Computed values

r2SCAN+rVV10 gives Sb(BO3)(TeO3) in #143 a formation energy per atom of -1.68 eV per atom.